First-principles data

Formula; Case; Functional; Remark; Free-surface segregation energy from a substitutional site in bulk MoSi2 (negative if bound) (antisite atom on the TaN fracture surface) [eV]
Si substituting for Mo at the coincidence interface of tetragonal MoSi2(110) with Ta-terminated WC-type TaN(0001); one antisite atom per 0.71 nm², matched at 4:9 surface cells, rotated by 0.1°, TaN strained by 2.8% and 2.5%; DFT (r2SCAN); "not checked against measurements; an idealized interface, with no sites tried inside the TaN; the host has moments that may be an artifact; the conductor would break within itself first"; -4.90